{"formula": "ordered Hf0.5Zr0.5O2", "sg": "Pc, monoclinic", "case": "pair made of a lanthanum dopant on a hafnium site and a tungsten dopant on a hafnium site (La(Hf)–W(Hf)), polar orthorhombic phase, Hf and Zr in alternate (001) planes, charge -2, spin 3/2, about C1 symmetry, nucleus: Zr with 7 O at 2.05 to 2.31 Å, 3.46 Å from the atom with the most spin", "xc": "HSE", "remark": "hardly checked against measurements for such a metal; the isotropic part is numerically unsure by about 3 MHz; the isotropic part lacks core polarization", "⁹¹Zr hyperfine interaction tensor eigenvalue closest to zero [MHz]": -5.22, "intermediate-magnitude principal value of the ⁹¹Zr hyperfine tensor [MHz]": -5.70, "largest-magnitude principal value of the ⁹¹Zr hyperfine tensor [MHz]": -6.73}
{"formula": "reaction MoCp2* → Mo(Cp)* + (Cp)* on Si-terminated Mo5Si3(110)", "xc": "harmonic transition-state theory on r²SCAN+rVV10//rev-vdW-DF2", "remark": "the same calculation in rev-vdW-DF2 missed its lab check on barriers; the barrier may be far too high, as the path may not begin at the reactant's lowest pose; the saddle is mainly another motion than the bond's breaking", "log10 of the forward rate constant in s⁻¹ at 200 °C": 2.1, "log10 of the forward rate constant in s⁻¹ at 300 °C": 4.2, "log10 of the forward rate constant in s⁻¹ at 400 °C": 5.6, "log10 of the reverse rate coefficient in s⁻¹ per surface site at 300 °C, for unit coverages of the reacting species": -0.6}
{"formula": "surface step AlH(CH3)2(ads) → AlH(CH3)(ads) + CH3(ads) on Al/Ir-terminated IrAl(110) with a preadsorbed Cl coverage of 7.8 nm⁻²", "case": "slab area 1.02 × 10⁻¹⁴ cm² per cell", "xc": "harmonic transition-state theory on r²SCAN+rVV10//rev-vdW-DF2", "remark": "the same calculation in rev-vdW-DF2 missed its lab check on clean surfaces' barriers; an adsorbed state may be short-lived; it may split as it lands; the saddle has no imaginary mode on a rigid slab; the surface itself rearranges; the layer rearranges into a higher form than its reference, and a lower one may exist; the barrier may be too low, as DFT didn't follow the whole path", "log10 of the forward rate constant in s⁻¹ at 200 °C": 7.6, "log10 of the forward rate constant in s⁻¹ at 300 °C": 8.4, "log10 of the forward rate constant in s⁻¹ at 400 °C": 8.9}
{"formula": "hydroxylated (111) surface of bixbyite Y2O3 with 3.1 bridging OH groups per nm², following adsorption of 1.0 HF per nm²", "case": "periodic surface cell, 1.94 nm² in area", "xc": "r²SCAN+rVV10", "remark": "a rebuilt layer, which a real surface needn't reach", "total number of ruptured back bonds in the cell": 2}
{"formula": "m-hafnia", "case": "pair made of a carbon dopant on an oxygen site and a scandium dopant on a hafnium site (C(O)–Sc(Hf)), charge +1, at a 3-fold site of O, C1 symmetry, local vibrational mode: the only one, mainly a stretch of O-C", "xc": "r²SCAN", "remark": "its lab check passed, but had no case like this; the ground state's spin is unsure", "harmonic isotopic shift Δν relative to ¹²C on ¹³C labeling of the defect's C atom [cm^-1]": -29.7, "harmonic isotopic shift on replacing ¹⁶O with ¹⁸O at a site 1.32 Å from the defect's C [cm^-1]": -26.6}
{"formula": "gaseous WClBr2", "case": "name: dibromochlorotungsten", "xc": "G0W0@ωB97X-D3(BJ)//ωB97X-D3(BJ)", "remark": "not checked against measurements", "vertical ionization energy from occupied level 1 (counted from the HOMO, degenerate levels as one) [eV]": 8.4, "vertical ionization energy from occupied level 2 (counted from the HOMO, degenerate levels as one) [eV]": 9.4, "vertical ionization energy from occupied level 3 (counted from the HOMO, degenerate levels as one) [eV]": 11.2, "vertical ionization energy from occupied level 4 (counted from the HOMO, degenerate levels as one) [eV]": 11.5, "vertical ionization energy from occupied level 5 (counted from the HOMO, degenerate levels as one) [eV]": 11.8, "vertical ionization energy from occupied level 6 (counted from the HOMO, degenerate levels as one) [eV]": 12.2}
{"formula": "Ti3AlC(001)/m-HfO2(001)/Ti3AlC(001) stack", "case": "O atom (bonded to 1 Al at 1.90 Å and 2 Hf at 2.00 to 2.12 Å; 2.7 Å from the defect's centre; 1.9 Å into the monoclinic HfO2(001) from the electrode's outer plane) at a Ti vacancy (in the electrode's outer plane) in a stack", "xc": "LAK ΔSCF on r²SCAN geometries", "remark": "atoms' shifts narrowly missed their lab check; one small model of the interface; atoms move off their sites; the stack's own moments are left out", "O 1s core-level shift relative to the same atom in the defect-free structure [eV]": 0.31}
{"formula": "reaction SiH4* → SiH3* + H* on Si-terminated IrSi(011) (axes b < a < c) precovered with 2.5 CH2CHCH2 per nm²", "case": "slab area 1.57 × 10⁻¹⁴ cm² per cell", "xc": "rev-vdW-DF2", "remark": "this method missed its lab check on clean surfaces' barriers; any barrier to entering the layer is left out", "transition-state level on the energy profile, with the gas-phase reactant as zero [eV]": -0.18}
{"formula": "La/V co-doped tetragonal HfO2 (P42/nmc) with 3.12% La and 3.12% V on the cation sites", "case": "stress-free, Hf30LaVO64 SQS supercell, one configuration", "xc": "r²SCAN", "remark": "not checked against measurements; the tetragonal cell is distorted, and is tetragonal only on average", "calculated electronic band gap (counting any defect levels) [eV]": 2.7}
{"formula": "β-Ga2O3", "sg": "C2/m", "case": "S on O's site next to a vacancy of Ga, on the Ga site with 4 O neighbours at a mean 1.84 Å and the O site with 4 Ga neighbours at a mean 2.01 Å, net spin 1 μB at charge +2 and 0 μB at charge +1, in a metastable form at charge +2 and +1", "xc": "HISS", "remark": "it has rearranged away from the named sites; one charge is never the lowest (negative U); the same atoms are lower as another defect; the host also self-traps holes; such barriers missed their lab check, and real ones can be far lower", "hole capture barrier Eb (classical, CCD, initial charge state q = +1) [eV]": 0.21, "nonradiative hole capture barrier in the Marcus approximation, charge state +1 before capture [eV]": 0.14}
{"formula": "metal-ferroelectric-metal stack of (001)-oriented P4mm BaTiO3 and Pt(001) electrodes at zero bias", "case": "17 cation planes thick, ending in BaO, fcc Pt strained to fit the film, abrupt single-domain model, with Pb in place of all the outermost cations at its top interface, polarized toward the top interface, at the interface that the polarization points toward", "xc": "r²SCAN+rVV10", "remark": "not checked against measurements", "Pb(film)–Pt(electrode) contacts per unit interface area [per nm²]": 6.4, "length of the shortest contact between lead in the film and platinum in the electrode [Å]": 2.67, "mean interfacial bond length between film Pb and electrode Pt [Å]": 2.67}
{"formula": "HfN", "sg": "Fm-3m", "case": "Bi migration by the vacancy mechanism, on N's site, paired with a vacancy of N, rich limits set by the pure elements or spontaneous vacancies, ignoring other compounds", "xc": "optB86b-vdW on r²SCAN geometries", "remark": "the same calculation in r2SCAN missed its lab check; diffusion in real samples may be far faster", "activation energy for diffusion including vacancy formation in the hafnium-rich limit [eV]": 2.75, "activation energy for diffusion including vacancy formation in the nitrogen-rich limit [eV]": 4.41}
{"formula": "breaking of the Ti-O bond in a cluster model of TiO2, Ti(OH)3-OTi(OH)3, on reaction with F⁻ in the aqueous phase", "case": "6 added explicit waters, c(etchant) = 1 mol/L, via initial addition of the new group to the metal", "xc": "LC-ωPBE-D3(BJ)/SMD//B3LYP-D4", "remark": "this method missed its lab check; the change with temperature is unreliable; the metal has fewer neighbors than in many solids, so may react far more easily than its film; the metal may hold too few waters; ωB97M-V's barriers on metals are below measured ones; forms with a further bridge, which can be much lower, were left out", "lg(k/s⁻¹) per bond from Eyring theory at 80 °C and c(etchant) = 1 mol/L": 7.2}
{"formula": "β-Si3N4(0001) with 6.0 NH2 and 6.0 NH per nm²", "case": "Ta atom (in Cl4Ta; bonded to 4 Cl, and to N of the surface) of the adsorbed product of the step N-H* + TaCl5 → N-TaCl4* + HCl, coverage 0.67 per nm²", "xc": "r²SCAN ΔSCF on r²SCAN+rVV10 geometries", "remark": "its lab check passed, but had no case like this; its calibration, in a metal, may not carry over; the product may have lower forms; less sure for a transition metal in a compound", "Ta 4f7/2 core ionization energy (relative to the vacuum level of the surface with no adsorbate, calibrated using one experimental peak) [eV]": 29.37}
{"formula": "low-cristobalite SiO2 (101) facet terminated by single silanols at 4.9/nm²", "case": "Mo atom (in a molecule with no bond to the surface; bonded to 4 N) of intact adsorbed Mo(NMe2)4, adsorbate coverage of 0.61 per nm²", "xc": "r²SCAN on r²SCAN+rVV10 geometries", "atoms-in-molecules (AIM) charge on Mo in the ground state [e]": 1.81, "q_Bader(Mo) with the core hole (hole charge included) [e]": 1.59, "adsorbate Bader electron gain in the core-hole state (overstates charge transfer)": 0.07}
{"formula": "gas-phase reaction Hf(MeCp)2(CH3)2 + cyclo[OSiH2OSiH2OSiH2] → Hf(OSiH2OSiH2OSiH2(cyclo[C(CH3)CHCHCHCH]))(MeCp)(CH3)2", "case": "second reactant: a molecular model of a siloxane ring of three Si; surface modeled: silica", "xc": "ωB97X-D3(BJ)", "ΔS_rxn at 298 K and 1 bar [J/(mol K)]": -142.6, "ΔZPE_rxn [kJ mol⁻¹]": -5.4}
{"formula": "unsupported 8-cation-layer (011) slab cleaved from ferroelectric o-ZrO2 (Pca21)", "case": "ε_biaxial = -1.5%, bare slab, polar axis ∥ [001]", "xc": "r²SCAN+rVV10", "remark": "not checked against measurements; it may have no barrier to the lower form; only metastable", "mean cation Bader charge QB in cation layer 1 from the positively polarised surface [e]": 2.58, "mean cation Bader charge QB in cation layer 2 from the positively polarised surface [e]": 2.65, "mean cation Bader charge QB in cation layer 3 from the positively polarised surface [e]": 2.68, "mean cation Bader charge QB in cation layer 4 from the positively polarised surface [e]": 2.68, "mean cation Bader charge QB in cation layer 5 from the positively polarised surface [e]": 2.68, "mean cation Bader charge QB in cation layer 6 from the positively polarised surface [e]": 2.68}
{"formula": "IGZO (InGaZnO4)", "sg": "P2/m, monoclinic", "case": "rhodium dopant on a gallium site (Rh(Ga)), Ga and Zn ordered in rows, charge -1, spin 1/2, about Cs symmetry, nucleus: O with 2 Zn at 1.92 Å, 1 Ga at 1.96 Å and 1 Rh at 2.25 Å, 2.25 Å from the atom with the most spin", "xc": "PBEsol on HSE06 geometries", "isotropic hyperfine parameter a for ¹⁷O [MHz]": -73.7, "electron–nuclear dipolar coupling constant T for ¹⁷O (A∥ = A_iso + 2T) [MHz]": -17.6, "nuclear quadrupole coupling constant of ¹⁷O [MHz]": -1.11, "atomic spin population (Voronoi partitioning) [electrons]": 0.120}
{"formula": "diamond (carbon)", "case": "pair made of a substitutional aluminum atom and a substitutional boron atom (Al(C)–B(C)), charge +1, spin 1/2, about Cs symmetry, nucleus: Al with 3 C at 1.80 to 1.84 Å and 1 B at 1.92 Å, part of the defect, 1.84 Å from the atom with the most spin", "xc": "r²SCAN on HSE06 geometries", "remark": "probably depends on the cell's size; the sign means little, as η is near 1", "e²qQ/h of ²⁷Al [MHz]": 23.2}
{"formula": "gaseous CFI", "case": "name: fluoroiodomethylene", "xc": "binary-encounter-Bethe (BEB) theory on Hartree-Fock orbitals with an ωB97M-V threshold", "remark": "this method missed its lab check", "total electron ionization (EI) cross-section maximum [Å²]": 7.52}
{"formula": "interstitial H near the interface of pseudomorphic In0.5Ga0.5P on GaAs(001)", "case": "0.4 Å into the GaAs from interface 1, bonded to 1 P at charge +1, bonded to 1 Ga at charge -1", "xc": "r²SCAN", "remark": "one site in one model; one charge is only metastable; the same calculation in HSE06 missed its lab check", "+1/0 CTL relative to the GaAs VBM [eV]": 0.93}
{"formula": "gaseous Co(SiCl3)Cl", "xc": "ωB97X-D3(BJ)", "remark": "a ground state's spin is unsure", "dipole moment [D]": 0.44}
{"formula": "elementary step CH3OH* ⟶ CH3O* + H* on a Ru(10-15) surface precovered with 2,3-dimethylbutadiene at 1.2 nm⁻²", "case": "1.69 nm² cell, dmbd: 2,3-dimethylbutadiene", "xc": "RPBE//rev-vdW-DF2", "remark": "not checked against measurements", "energy change of the surface reaction, each species adsorbed on its own [eV]": -0.89}
{"formula": "4H-silicon carbide", "case": "pair made of a fluorine dopant on a carbon site and a phosphorus dopant on a carbon site (F(C)–P(C)), 4H polytype, charge +1, spin 1/2, on the quasi-cubic site of C and the quasi-cubic site of C, about C1 symmetry, nucleus: C with 4 Si at 1.86 to 1.90 Å, 1.86 Å from the atom with the most spin", "xc": "DD-PBE0 on HSE06 geometries", "isotropic HFCC for ¹³C [MHz]": 36.8, "anisotropic ¹³C HFC A_aniso (A∥ = A_iso + 2A_aniso) [MHz]": 4.61, "atomic spin population (Voronoi partitioning) [electrons]": 0.062}